According to HSE06, Mg4STe3 (space group Pmn2_1, no. 31) has an atomic volume of 31 A^3/atom.
At the r²SCAN+D3(BJ)-ATM level, Ti3Rh intermetallic (space group Pm-3n, no. 223) shows a formation energy of -0.4 eV atom⁻¹.
At the PET-OMAD-S (machine-learned potential) level, Mg2ScPd2 intermetallic (space group C2/m, no. 12) (uniaxially strained by +0.8% along [001]) (remark: without LO-TO splitting) shows a highest phonon wavenumber at q = 0 (without LO–TO splitting) of 284 cm^-1.
According to HSE06, GeSc4STe6 (space group P-3m1, no. 164) has a computed lowest direct band-gap energy E_dir of 1.312 eV.
According to rVV10, LiMn3S4F2 (space group P-3m1, no. 164) (uniaxially strained by -1% along [11-20]) has a lowest q = 0 optical phonon frequency ν_opt (minus sign if imaginary) of 29.22 cm^-1.
At the PBEsol level, Zr2RuIn (space group P4/mmm) (at 16 GPa) (remark: without LO-TO splitting) shows a highest phonon wavenumber at q = 0 (without LO–TO splitting) of 236 cm^-1.
At the HSE06 level, the zinc yttrium fluoride ZnY2F8 (space group C2/m, no. 12) shows a computed band gap of 8.5 eV.
According to PBEsol, SbTeO (space group I4/mmm, no. 139) has a DOS within ~0.2 eV of EF of 0.196 states/eV per atom.
At the PET-OMat-S+D3(BJ) (machine-learned potential) level, Cd3S2Se (space group Cmc21) shows an atomic volume of 26 A^3/atom.
At the r2SCAN level, the magnesium iridium palladium germanide Mg4IrPdGe2 (space group P-6m2, no. 187) shows a formation energy of -0.5 eV atom⁻¹.
According to LDA (VWN), ZrTaFe2 intermetallic (space group P4/mmm, no. 123) (lattice fixed to that of ZrTaRu2) has a DOS within ~0.2 eV of EF of 0.896 states/eV per atom, an average vF of 2.635 10⁵ m/s, a spin polarization near EF of 52.58 % and a maximum spin magnetic moment on a single atom of 0.796 μB.
At the r²SCAN+D4 level, Ag2Al intermetallic (space group Cm, no. 8) shows a DOS within ~0.2 eV of EF of 0.264 states/eV per atom.
At the HSE06 level, manganese(II) oxide (space group Cmc2_1, no. 36) (biaxial ε∥ = -2%, (001) plane) shows a total magnetic moment per atom of 0.0 μB per atom.
At the PBEsol level, the vanadium tantalum niobium carbide V2TaNbC4 (space group P2/m, no. 10) shows a Debye temperature (elastic) of 772.3 K.
At the PBEsol level, CsInF2Cl2 (space group P4/mmm, no. 123) (remark: without LO-TO splitting) shows a highest phonon wavenumber at q = 0 (without LO–TO splitting) of 452 cm^-1.
According to PET-MAD-S 1.6+D3(BJ) (machine-learned potential), Au2BrI (space group P-42_1m, no. 113) (uniaxially strained by -0.5% along [110]) has a lowest q = 0 optical phonon frequency ν_opt (minus sign if imaginary) of 21.09 cm^-1.